- tetragonal HfO2, substitutional nickel on the hafnium site: r²SCAN with HSE06 band edges (remark: such peaks were too low in GaN; this method missed its lab check on levels) luminescence peak if a centre of charge -1 captures an electron radiatively 2.80 eV
- MgAl2O4 spinel [#227], gold interstitial: r²SCAN with HSE06 band edges (remark: a lower state may be missing; such peaks were too low in GaN) Eem (radiative h⁺ capture, initial charge -1) 3.68 eV
- zinc blende CdS, palladium interstitial: r²SCAN with HSE06 band edges (remark: a lower state may be missing; such peaks were too low in GaN) luminescence peak if a centre of charge +1 captures an electron radiatively 0.80 eV
- monoclinic InAl7N8 [#8], substitutional manganese on the indium site, alloy with ordered site occupancies: r²SCAN with HSE06 band edges (remark: such peaks were too low in GaN; this method missed its lab check on levels) Eem (radiative h⁺ capture, initial charge -1) 1.91 eV
- α-quartz GeO2 [P3121], Nb on Ge's site: r²SCAN with HSE06 band edges + a polaron self-interaction correction (remark: a charge may not be stable; such peaks were too low in GaN; this method missed its lab check on levels) Eem (radiative h⁺ capture, initial charge 0) 3.53 eV
- cubic MgZn7Se8 [#216], platinum interstitial, alloy with ordered site occupancies: r²SCAN with HSE06 band edges (remark: a lower state may be missing; such peaks were too low in GaN) luminescence peak if a centre of charge +1 captures an electron radiatively 1.57 eV
- orthorhombic Si2CN4 [#41], substitutional scandium on the carbon site: r²SCAN with HSE06 band edges (remark: such peaks were too low in GaN; this method missed its lab check on levels) Eem (radiative h⁺ capture, initial charge -1) 1.56 eV
- GaAl7N8 [Cm], Pd on Al's site, an ordered alloy, on the 2a site with 4 N neighbours at a mean 1.90 Å: r²SCAN with HSE06 band edges (remark: such peaks were too low in GaN) Eem (radiative h⁺ capture, initial charge -1) 2.22 eV
- Ga7AlAs8 [F-43m], interstitial C, an ordered alloy: r²SCAN with HSE06 band edges (remark: a lower state may be missing; such peaks were too low in GaN) Eem (radiative h⁺ capture, initial charge -1) 0.64 eV
- Al2SbAs [P-4m2], Sn on As's site, an ordered alloy: r²SCAN+rVV10 with HSE06 band edges (remark: such peaks were too low in GaN; this method missed its lab check on levels) luminescence peak if a centre of charge 0 captures an electron radiatively 0.73 eV
- zinc blende CdTe, substitutional rhodium on the cadmium site: r²SCAN+rVV10 with HSE06 band edges (remark: such peaks were too low in GaN) luminescence peak if a centre of charge +1 captures an electron radiatively 1.14 eV
- rhombohedral BaTiO3, phosphorus interstitial: r²SCAN with HSE06 band edges + a polaron self-interaction correction (remark: a lower state may be missing; such peaks were too low in GaN) Eem (radiative h⁺ capture, initial charge +2) 2.69 eV
- PbZrO3 [Pbam], interstitial Ru: r²SCAN with HSE06 band edges (remark: a lower state may be missing; such peaks were too low in GaN) Eem (radiative h⁺ capture, initial charge +1) 1.44 eV
- bromellite (BeO), substitutional bromine on the oxygen site: r²SCAN with HSE06 band edges (remark: a charge may not be stable; such peaks were too low in GaN; this method missed its lab check on levels) Eem (radiative h⁺ capture, initial charge 0) 5.90 eV
- orthorhombic MgZnO2 [#26], silver interstitial, alloy with ordered site occupancies: r²SCAN with HSE06 band edges (remark: a lower state may be missing; an unsure finite-size correction; such peaks were too low in GaN) luminescence peak if a centre of charge +2 captures an electron radiatively 2.41 eV